Computed values

r²SCAN run on orthorhombic GaMn2Nb(0 1 0) slab in Cmcm finished: surface energy = 1.47 J/m2